DFT results

NbCoGe (P6_3mc, #186), (11-20)-oriented surface, d_slab = 8.0 Å by r2SCAN-L (remark: doubtful: it includes the strain energy of another functional's geometry) => surface energy 2.30 J/m2
BeTlCl3 (C2/m, #12), (110)-oriented surface, d_slab = 6.8 Å by vdW-DF2 (remark: doubtful: it includes the strain energy of another functional's geometry) => surface energy 0.19 J/m2
Fe5Pt (R-3m, #166), (11-20)-oriented surface, d_slab = 5.8 Å by r²SCAN (remark: not the ground state) => surface energy 1.42 J/m2
LaZnAsN (P6_3mc, #186), (11-20)-oriented surface, d_slab = 4.0 Å by PET-OMAD-S (machine-learned potential) => surface energy 0.71 J/m2
ScHf2Zr4 (R-3m, #166), (11-20)-oriented surface, d_slab = 4.8 Å by r²SCAN => surface energy 1.72 J/m2
Al4PAsSb2 (P3m1, #156), (11-20)-oriented surface, d_slab = 8.3 Å by HISS (remark: doubtful: it includes the strain energy of another functional's geometry) => surface energy 0.61 J/m2
Au3Ag2Sn3 (P6_3/mcm, #193), (11-20)-oriented surface, d_slab = 8.2 Å by r²SCAN (remark: doubtful: the cells may differ in a second way, such as a distortion that only some of them made, so their differences needn't come from the stated change) => surface energy 0.58 J/m2
Pd2CuIn4 (R-3m, #166), (10-11)-oriented surface, d_slab = 7.3 Å by HSE06 (remark: doubtful: it includes the strain energy of another functional's geometry) => surface energy 0.69 J/m2
Rb2NaRhBr6 (P-3m1, #164), (11-20)-oriented surface, d_slab = 11.0 Å by PBEsol => surface energy 0.14 J/m2
CrTi2MoN4 (P3m1, #156), (11-20)-oriented surface, d_slab = 7.0 Å by LDA (remark: doubtful: it includes the strain energy of another functional's geometry) => surface energy 2.80 J/m2
Y6ZnSe5 (C2/m, #12), (010)-oriented surface, d_slab = 18.2 Å by vdW-DF2 (remark: doubtful: it includes the strain energy of another functional's geometry) => surface energy 0.76 J/m2
ScTiNi2 (P4/mmm, #123), (110)-oriented surface, d_slab = 6.4 Å by HSE06 (remark: doubtful: it includes the strain energy of another functional's geometry) => surface energy 1.46 J/m2
KLiO (Cmce), (010) surface, 9.5 Å film by HISS (remark: doubtful: it includes the strain energy of another functional's geometry) => surface energy 0.93 J/m2
MgSc2Ge2 (P4/mbm, #127), (101)-oriented surface, d_slab = 12.0 Å by LDA (remark: doubtful: it includes the strain energy of another functional's geometry) => surface energy 1.70 J/m2
TiPtAu (P4/nmm, #129), (001)-oriented surface, d_slab = 8.5 Å by r2SCAN+rVV10 => surface energy 2.10 J/m2
Fe3Pt (I4/mmm, #139), (100)-oriented surface, d_slab = 7.3 Å by MACE-MPA-0 (machine-learned potential) => surface energy 2.12 J/m2